Calculated properties

crystal  space group  case  method  remark  result
clean Si0.5Ge0.5(001)-2×1  -  band of the umbrella of SiH3 bonded to Si (one mode per cell) at the reacting site after the step Si2H6(g) → Si2H5* + H* (at the two atoms of one dimer (bare Si and bare Si)), 2.5 nm² cell  PBEsol  not checked against measurements; the product may have lower forms; rough, from few k-points  absolute IR intensity A per cell (E ∥ surface, both directions summed) 490 km/mol
rock salt magnesium oxide  -  Li_{Mg} defect, charge +1, spin 1, about Cs symmetry, nucleus: O with 6 Mg at 2.08 to 2.14 Å, 2.96 Å from the atom with the most spin, mean of 2 alike  r²SCAN on HSE06 geometries  HSE06, which gave the structure, may spread the hole too far; in a test radical the isotropic part was over 25% off the all-electron value  isotropic hyperfine interaction with the oxygen-17 nucleus -2.25 MHz; A_dip(¹⁷O) (A∥ = A_iso + 2A_dip) -3.31 MHz
bare CoSi2(111), ending in a Si-Co-Si trilayer  -  Br atom (bonded to Ti, and to Si and Co of the surface; one of 2 alike) of intact adsorbed TiBr4, coverage 0.91 per nm²  r²SCAN+rVV10  partly dissociated, with a bond stretched by over 18%; at best metastable, as a reacted form is lower  Br-Ti bond distance 2.89 angstrom; Br(adsorbate)-Si(surface) bond distance 2.45 angstrom; Br(adsorbate)-Co(surface) bond distance 2.61 angstrom; Δz above the uppermost heavy atom of the adsorbate-free surface 2.0 angstrom
surface-hydroxylated m-ZrO2(001) (7.5 OH_br/nm²)  -  C atom (in C5H7O2; bonded to O and 2 C; one of 2 alike) of reacted acetylacetone (enol) (split into C5H7O2 (on Zr) and H (on O)), coverage 0.93 per nm²  HSE06 ΔSCF on r²SCAN+rVV10 geometries  its lab check passed, but had no case like this; other products may be lower  C 1s binding energy (referenced to the vacuum level of the adsorbate-free surface, calibrated to one measured line) 291.98 eV
the reaction Si2H6* → 2 SiH3* on Si-terminated NbSi2(10-12) precovered with 7.8 CH3O per nm²  -  1.53 nm² cell  rev-vdW-DF2  this method missed its lab check on clean surfaces' barriers; the surface itself rearranges; the barrier may be too low, as DFT didn't follow the whole path  apparent activation energy relative to the gas-phase reactant 2.67 eV
wurtzite ZnO  P63mc  S on O's site next to a vacancy of Zn, charge +1, spin 1/2, about C1 symmetry, nucleus: Zn with 4 O at 1.94 to 1.98 Å, 3.57 Å from the atom with the most spin  r²SCAN on HSE06 geometries  -  spin density integrated over the atom's Voronoi cell 0.008 electrons
α-cristobalite SiO2(101) with 4.9 single silanols per nm²  -  band of the antisymmetric deformation of CH3 bonded to N (12 modes per cell) at the reacting site after the step Zr-O-H* + Hf(NMe2)4 → Zr-O-Hf(NMe2)3* + HNMe2 (earlier: ZrCl4 binds at O-H and loses Cl as HCl, then H2O replaces the grafted group's Cl with OH, releasing HCl (three times)), 1.6 nm² cell  r²SCAN+rVV10  such values missed their lab check in r2SCAN+rVV10; the product may have lower forms  intensity-weighted band centre (harmonic) 1474 1/cm; harmonic frequency of the deuterated isotopologue (D replacing H) 1062 1/cm
acid dissociation [Fe(C2H4NO2)(H2O)4]⁺ ⇌ [Fe(C2H4NO2)(OH)(H2O)3] + H⁺ in water  -  ligand, in any protonation state: glycinate  PBE0-D3(BJ)/SMD//B3LYP-D4 with 12 explicit outer waters  the same calculation in ωB97M-V/SMD missed its lab check; the method's mean absolute error on like measurements is 2.2 log units  pK_a at 25 °C 4.5